Calculated properties

We ran PET-OMAD-S (machine-learned potential) on Mg2Zn2CdSe4Te [Cm, no. 8] (40% unlike-species pairs, R3m ordering) and found that its energy relative to the Cm order with 47% unlike pairs is 5.158 meV/atom.